* Te2O2I7F [P1]: rVV10 elastic-constant Debye temperature TD 95.55 K